## NbPb2S5Se (space group P3m1), on the lattice of NbSn2S5Se
r²SCAN+rVV10 results
density of electronic states g(E) within roughly 0.2 eV on either side of the Fermi level: 0.307 states/eV per atom

## Sn3Ni3Cu (space group Cm, #8), in the AuNi3Sn3 lattice
HSE06 results
density of electronic states g(E) within roughly 0.2 eV on either side of the Fermi level: 0.347 states/eV per atom

## dicopper oxide (space group Imma, #74), +1% biaxial strain parallel to (010), zero out-of-plane strain
PBEsol results
density of electronic states g(E) within roughly 0.2 eV on either side of the Fermi level: 0.148 states/eV per atom
energy difference ΔE with respect to the unstrained lattice: 0.463 meV per atom
mean in-plane stress (negative in compression): 0.930 GPa

## palladium(II,IV) fluoride (space group R-3c, #167)
r²SCAN results
density of electronic states g(E) within roughly 0.2 eV on either side of the Fermi level: 0.582 states/eV per atom

## Cr2MoGe (space group Ama2, #40)
r²SCAN results
density of electronic states g(E) within roughly 0.2 eV on either side of the Fermi level: 0.667 states/eV per atom

## Sn8PdNi (space group C222, #21)
MGGAC results
remark: doubtful
density of electronic states g(E) within roughly 0.2 eV on either side of the Fermi level: 0.360 states/eV per atom

## PtU (space group Cmcm, #63), +3.6% biaxial strain parallel to (001), zero out-of-plane strain
LDA results
density of electronic states g(E) within roughly 0.2 eV on either side of the Fermi level: 2.524 states/eV per atom
average vF: 1.223 10⁵ m/s
spin polarization ratio near the Fermi energy: 36.19 %

## Ga2La (space group P6/mmm, #191), uniaxially strained by +1% along [1-100]
SG4 results
density of electronic states g(E) within roughly 0.2 eV on either side of the Fermi level: 0.549 states/eV per atom
average vF: 4.607 10⁵ m/s
energy difference ΔE with respect to the unstrained lattice: 0.959 meV per atom
uniaxial stress (tension positive): 1.498 GPa